crystal; symmetry; case; theory; remark; result
tetragonal Cu2 Mg1 Sn1 Te4; I4̄2m, #121; -; GW (G0W0 from r²SCAN); -; "theoretical smallest direct band-gap energy Eg,dir 0.92 eV; theoretical energy gap including spin-orbit interaction 0.76 eV; theoretical minimum direct band gap with spin-orbit coupling 0.76 eV"
orthorhombic As1 Bi1 Ca2 O6; Cmc2₁, #36; substitutional Pb on the Bi site, under the most favorable growth conditions for the defect; r²SCAN with HSE06 band edges; -; defect formation energy of the +1 charge state for EF at the valence band edge -0.06 eV
monoclinic Cd5 Cl12 Mn1; C2/m, #12; -; r²SCAN with spin–orbit coupling; -; "Mn orbital moment for magnetization along the b axis 0.004 μ_B; manganese orbital moment m_orb for S ∥ a 0.004 μ_B"
tetragonal MgH₂ (101)/zircon-type NbBO₄ (110) heterostructure; -; -; r²SCAN+rVV10 with HSE06 band edges; -; "valence band step from NbBO₄ to MgH₂ 0.76 eV; conduction band step from NbBO₄ to MgH₂ 1.32 eV"
Ni2Rh9Ir; P4/mmm; 193Ir Mössbauer spectrum; r²SCAN; -; "nuclear quadrupole splitting of Ir -0.17 mm/s; EFG Vzz (Ir) -1.07 ×10²¹ V/m²; (Vxx − Vyy)/Vzz at the Ir site 0.00"
PbTiO3; P21/m; -; r²SCAN+rVV10 shifted to the HSE06 gap; -; "theoretical onset–gap separation (E_onset − E_gap) 0.69 eV; η_max of an ideal 0.5 μm thick solar cell (direct transitions only) 0.0 %"
tetragonal Co1 Fe1 Mn6; P4/mmm, #123; -; r²SCAN with spin–orbit coupling; -; "iron orbital moment m_orb for S ∥ a 0.022 μ_B; cobalt orbital moment m_orb for S ∥ a 0.050 μ_B"
monoclinic CdC₆O₄Cl₂·3H₂O; C2/c, #15; electrons; r²SCAN with spin–orbit coupling; "The undoped crystal's own electrons and holes change the coefficient by 10 μV/K or more up to 10¹⁸ per cm³ at 900 K, and the second set's often at heavier doping and lower temperature too. Those values hang on the gap, and on giving electrons and holes the same relaxation time. r2SCAN usually makes a gap too narrow. HSE06 gives these bands a gap of 2.11 eV; The electrons are so heavy that they may hop rather than move in bands, which the calculation assumes"; Seebeck coefficient (1e+21 cm⁻³ doping, 300 K) -97 uV/K
α-quartz GeO₂; P3₁21, #152; substitutional P on the Ge site complexed with substitutional Y on the Ge site; HSE; "the host may rearrange around P_Ge–Y_Ge(+2); shallow levels aren't counted"; highest thermodynamically stable charge state 2 e
Rb4ThMo4O16; C2/c; Nb on Mo's site, site 8f at 0.05 0.25 0.47, in the growth that favours it most; r²SCAN with HSE06 band edges; further charges may be stable; "defect formation energy of the 0 charge state for EF at the valence band edge 2.26 eV; defect formation energy of the -1 charge state for EF at the valence band edge 3.61 eV"
tetragonal Mn2 Rh1 Ru1; P4/mmm, #123; -; r²SCAN with spin–orbit coupling; -; "manganese orbital moment m_orb for S ∥ c 0.024 μ_B; ruthenium orbital moment m_orb for S ∥ c 0.078 μ_B; rhodium orbital moment m_orb for S ∥ c 0.017 μ_B; manganese orbital moment m_orb for S ∥ a 0.025 μ_B; ruthenium orbital moment m_orb for S ∥ a 0.063 μ_B; rhodium orbital moment m_orb for S ∥ a 0.009 μ_B"
orthorhombic Y₂TiO₅; -; substitutional Nb on the Ti site, under the most favorable growth conditions for the defect; r²SCAN with HSE06 band edges; -; "defect formation energy of the +1 charge state for EF at the valence band edge -3.39 eV; defect formation energy of the 0 charge state for EF at the valence band edge 0.96 eV; defect formation energy of the -1 charge state for EF at the valence band edge 5.91 eV"
Ni8RuRh2; C2/m; -; r²SCAN with spin–orbit coupling; -; "μ_orb of Ru (spins ∥ [4 0 1̄]) 0.049 μ_B; μ_orb of Rh (spins ∥ [4 0 1̄]) 0.050 μ_B; Ru orbital moment for magnetization along the b axis 0.044 μ_B; Rh orbital moment for magnetization along the b axis 0.055 μ_B"
tetragonal Al3 Cr1 Ni12; P4/mmm, #123; -; r²SCAN with spin–orbit coupling; -; "MAE per unit volume -0.026 MJ/m³; E_MAE -0.028 meV per magnetic atom"
ferroelectric LiNbO3; R3c; interstitial Nb; r²SCAN with HSE06 band edges; -; "ZPL (h⁺ capture at q = +4) 3.91 eV; dFC (hole capture, initial charge state +4) 0.86 eV; mean phonon energy ħω for hole capture at q = +4 74 meV; Eem (radiative h⁺ capture, initial charge +4) 3.05 eV; emission linewidth at room temperature for hole capture by the +4 charge state 0.63 eV"
Ba(NO3)Cl; Pnma; Y on Ba's site, in equilibrium with the phases into which the crystal would decompose; r²SCAN with HSE06 band edges; further charges may be stable; formation energy (EF = Eg/2) 3.09 eV